Q: What does r²SCAN give for Ir3 Ni1 Si4 Sr2 [P-4m2, #115]?
A: The closest Ir–Si contact distance is 2.40 Å, the closest Ni–Si contact distance is 2.40 Å and the closest Sr–Ir contact distance is 3.20 Å.

Task: estimate the r2SCAN+rVV10 result for PdC<sub>10</sub>N<sub>2</sub>H<sub>10</sub>Cl<sub>6</sub> [P-1, #2].
Answer: stiffness coefficient c<sub>24</sub> 9.8 GPa, stiffness coefficient c<sub>25</sub> 0.6 GPa, stiffness coefficient c<sub>26</sub> 6.6 GPa, stiffness coefficient c<sub>34</sub> 3.7 GPa, stiffness coefficient c<sub>35</sub> -3.8 GPa and stiffness coefficient c<sub>36</sub> 0.6 GPa

Q: What does r²SCAN give for Pd9InSn2 [P4/mmm]?
A: The formation energy per atom is -0.5 eV/atom.

Q: What does r²SCAN give for Ba2 Ge1 In3 [Cm, #8]?
A: The V<sub>zz</sub>(Ge) is -3.48 ×10²¹ V/m², the germanium electric field gradient (EFG) asymmetry parameter is 0.47, the magnitude of C<sub>Q</sub>(Ge) is 16.5 MHz and the highest-frequency Ge NQR line is 2.70 MHz.